DFT results

Task: estimate the rev-vdW-DF2 result for the W(C₆H₆)₂/(CH₃)₂NNH₂ process for W, W(C₆H₆)₂(g) + 6 (CH₃)₂NNH₂(g) → W(s) + 6 CH₃NCH₂(g) + 6 HCN(g) + 6 CH₄(g) (remark: this method missed its lab check, putting depositions too far uphill).
Answer: ΔE$_{el}$ for the reaction 2.34 eV, reaction free energy ΔG(T = 200 °C, p$_i$ = 1 bar for each gas) -7.63 eV, reaction free energy ΔG(T = 300 °C, p$_i$ = 1 bar for each gas) -9.44 eV and reaction free energy ΔG(T = 400 °C, p$_i$ = 1 bar for each gas) -11.24 eV